Simulation summary

Compound & Symmetry & Case & Method & Remark & Result \\
\hline
reaction Ni(CH2CHCH2)(Cp)* → Ni(CH2CCH2)(Cp)* + H* on Ni-terminated δ-Ni2Si(100) (axes b < a < c) precovered with 7.6 H per nm² & - & 1.05 nm² cell & rev-vdW-DF2 & this method missed its lab check on clean surfaces' barriers; the surface itself rearranges; the layer rearranges into a higher form than its reference, and a lower one may exist; only an estimate, as no saddle converged & transition-state energy relative to the gas-phase reactant -0.93 eV \\
HfZrO4 & Pc & Sr on Hf's site, net spin 2 μB at charge +2 and 1 μB at charge +1 & DD-r2SCAN & the same atoms are lower as another defect; the host also self-traps holes; such values missed their lab check & E$_{opt}$ (vertical), hole photoionization to the valence band from charge +2 2.51 eV \\
the reaction Ru(Me-amd)2(CO)2* → Ru(CH3NC(CH3)NCH2)(Me-amd)(CO)2* + H* on Al-terminated RuAl(100) precovered with 1.9 Me-amd per nm² & - & 1.61 nm² cell, Me-amd: N,N'-dimethylacetamidinate & harmonic transition-state theory on optB88-vdW//rev-vdW-DF2 & the same calculation in rev-vdW-DF2 missed its lab check on clean surfaces' barriers; may be too fast, as any rise to the separated fragments isn't counted & log10 of the forward rate constant in s⁻¹ at 200 °C -0.1; log10 of the forward rate constant in s⁻¹ at 300 °C 2.3; log10 of the forward rate constant in s⁻¹ at 400 °C 3.9 \\
initially bare monoclinic ZrO2(-111), then modified (O replaced by 2 F: 3.0 per nm²) & - & recoil ejection of Zr from the surface, kick along the outward normal to the Zr atom, which has 4 Zr-O and 3 Zr-F bonds to the surface and lies 1.76 Å below the highest atom, 1.33 nm² cell at 0 K & RPBE on r2SCAN geometries & not checked against measurements; the free atom's calculated spin isn't the real one's & unrelaxed binding energy of Zr (cost of removal as a neutral atom, all atoms fixed) 22.92 eV \\
clean Al(111) & - & ordered monolayer of the phosphonic acid C6H7O3P (R-PO(OH)2 → RPO3H* + ½ H2, R = phenyl), 4.15 molecules per nm², 2 per cell & r2SCAN+rVV10 on rev-vdW-DF2 geometries & not checked against measurements; a thicker slab binds a little more weakly & SAM formation energy per molecule vs the unfunctionalized surface and gas-phase precursor (negative if exothermic) -2.83 eV \\
zircon (ZrSiO$_4$) & - & Si-site Cu & DD-RSH-CAM & - & d$_{NN}$(Cu–O) at q = -2 1.86 Å; displacement of Cu from the lattice site in charge state -2 0.03 Å; d$_{NN}$(Cu–O) at q = -3 1.90 Å; displacement of Cu from the lattice site in charge state -3 0.05 Å \\
beta-SiC & - & Si-site W, charge +1, 1 unpaired electron & r²SCAN & - & W displacement from the ideal lattice site 0.00 Å \\
tetragonal Hf$_{0.5}$Zr$_{0.5}$O$_2$ (P42/nmc) doped with nitrogen on 3.12% of the anion sites, charge-balanced by oxygen vacancies on 1.56% of the O sites & - & clamped to the polar phase's (111) plane at 0% biaxial strain, in its own lowest orientation, one quasi-random Hf16Zr16O61N2 cell & r²SCAN & the same calculation in r2SCAN+rVV10 missed its lab check; the tetragonal cell is distorted, and is tetragonal only on average; linear only in small fields & average clamped static dielectric constant 51.4; out-of-plane static permittivity at fixed strain, fourfold axis about 55° from the film normal 43.4; lowest principal clamped static permittivity ε^S 19.9; intermediate principal value of the clamped static dielectric tensor 45.5; largest eigenvalue of the static dielectric tensor at fixed strain 89.0 \\